Computed values

Task: estimate the r2SCAN meta-GGA result for GaSn<sub>2</sub>Y<sub>6</sub> (space group No. 189).
Answer: unit cell dimension a 8.264 Å and lattice parameter c 4.321 Å

Task: estimate the r2SCAN meta-GGA result for the (11-20) surface of CoPt3Cu3 (space group R3m) (6.6 Å film).
Answer: DOS within ~0.2 eV of E<sub>F</sub> 0.833 states/eV per atom, spin polarisation of the electronic states near the Fermi level -8.87 % and largest atomic spin magnetic moment 2.118 Bohr magnetons

Q: What does PET-OMat-S (machine-learned potential) give for LiN<sub>2</sub>U(0 0 1) (space group No. 141) (thickness t = 8.3 Å)?
A: The γ<sub>surf</sub> is 0.7 J m-2.

Task: estimate the r2SCAN meta-GGA result for InO<sub>4</sub>W (space group No. 47).
Answer: volume 12 Å3/atom

Q: What does SevenNet-l3i5 (machine-learned potential) give for CoSe<sub>2</sub>Ti<sub>6</sub> (space group No. 189) (remark: without LO-TO splitting)?
A: The highest phonon wavenumber at q = 0 (without LO–TO splitting) is 293 cm-1.

Q: What does r2SCAN meta-GGA give for a (010) surface slab of Hf<sub>3</sub>InTi<sub>2</sub> (film thickness ca. 13 Å, Miller indices {110} in the underlying tetragonal lattice, Zr substitution at the outermost Ti positions)?
A: The net magnetic moment μ is 0.2 μB/atom.

Task: estimate the r2SCAN meta-GGA result for Ga substituting for Sn (site 2 of 3) in VSn3S6Se2 (space group P2/m) (1 in 6) (remark: doubtful: it includes the strain energy of another functional's geometry).
Answer: energy of substitution 0.3 eV

Q: What does v2-sregTM give for Ga<sub>2</sub>LaPd<sub>5</sub>Y (space group No. 123)?
A: The DOS within ~0.4 eV of E<sub>F</sub> is 0.500 states/eV per atom.